Calculations on a freestanding rutile-type GeO2 (P42/mnm) nanosheet with (110) faces and a thickness of 6 cation layers (1 Hf (on Ge) per 36 Å² 2×1 cell, clean faces, dopants in the first cation layer) with PBEsol on r2SCAN+rVV10 geometries (remark: not checked against measurements) yield a solution energy (taking up monoclinic HfO2 and giving off rutile GeO2) of 1.341 eV per Hf and a change on doping in the vacuum-level step (face near the dopants minus far face) of -0.20 eV.
With PBEsol on r2SCAN+rVV10 geometries, we obtain for an isolated slab with 6 metal-atom layers built from bulk ferroelectric Pca21 ZrO2 in the (100) orientation (P ∥ c, bare 1×2 surface cell (51 Å²), 1 Hf_Zr in the outermost cation layer) (remark: not checked against measurements; the doped film is only metastable) a solution energy (taking up monoclinic HfO2 and giving off monoclinic ZrO2) of 0.098 eV per Hf and a change on doping in the vacuum-level step (face near the dopants minus far face) of 0.04 eV.